DFT results

In3Ga3PSb5 [Pmm2]
functional: N12-SX
computed bandgap: 0.0 eV